First-principles data

| compound | symmetry | functional | result |
|---|---|---|---|
| tachyhydrite (CaMg2Cl6·12H2O) | - | r2SCAN+rVV10 shifted to the HSE06 gap | direct absorption onset at α = 1 μm⁻¹ 6.85 eV; computed absorption onset energy minus bandgap 0.07 eV; direct absorption onset at α = 10 μm⁻¹ 7.51 eV; direct absorption coefficient at 589 nm 0.00 per μm; ideal PCE at 0.5 μm absorber thickness (direct transitions only) 0.0 % |
| Al3CaLaO7 | P21 | r2SCAN shifted to the HSE06 gap | refractive index n (λ → ∞) 1.73; clamped-ion dielectric permittivity ε(∞) 2.99; n at 589 nm 1.75; zero-frequency electronic birefringence Δn(0) 0.010; double refraction for 589 nm light 0.012; Abbe number 53 |
| AgMg5Y4 | C2/m | r²SCAN | bulk modulus K 46 GPa |
| Ag6MgZn5 | Immm | r²SCAN | plasma frequency 8.22 eV; RMS Fermi velocity 13.1 ×10⁵ m/s; interconnect figure of merit ρλ 9.86 ×10⁻¹⁶ Ω m²; minimum plasma frequency 7.83 eV; Drude plasma energy (maximum over directions) 8.55 eV; ρλ product along the best axis 9.24 ×10⁻¹⁶ Ω m² |
| Nb2Ta8Ti | C2/m | r²SCAN | D(EF) with spin-orbit interaction 1.37 per eV per atom; binding energy per atom relative to free atoms (SOC included) 7.02 eV/atom |
| Cl6KRuZn | P312 | HSE06 | largest unsigned sphere-projected magnetic moment among ruthenium sites 0.75 Bohr magnetons |
| AlGaP2S8 | P222 | HSE06 | computed energy band gap 3.71 eV |
| FeO8PuSc2 | Cmmm | r2SCAN+U | dNN(Fe–O) 1.94 Å; dNN(Pu–O) 1.97 Å; dNN(Sc–O) 2.02 Å |
| Fe4Hf5Sc | P4/mmm | r²SCAN | Sc spin moment magnitude (with SOC) 0.68 Bohr magnetons; net spin magnetic moment including spin–orbit interaction 3.20 μB per formula unit |
| ZrAl4C4 | P-3m1 | r²SCAN | mean ε2 over 800–2500 nm (interband only, no Drude term) 4.6 |
| Ag2F6NiZn | P-1 | HSE06 | computed minimum direct band gap 3.82 eV |
| BaCaMgZn | F-43m | r²SCAN | interband ε2 at 0.5 eV 84; interband ε2 at 0.75 eV 29; interband ε2 at 1 eV 21; interband ε2 at 1.25 eV 16; interband ε2 at 1.5 eV 15; interband ε2 at 2 eV 12 |